Simulation summary

Formula, Space group, Case, Method, Result
Ca1 K2 S4 Sn2, #12, "(010) surface plane, 6.0 Å thick film", HSE06, average nearest-neighbour interatomic distance 2.631 Å; slab thickness d between the centres of the outermost atoms 4.995 Å; closest atom–atom distance 2.411 Å
In2 N1 Ti1 Zn1, #123, -, r²SCAN, average volume per atom 17.7 A^3/atom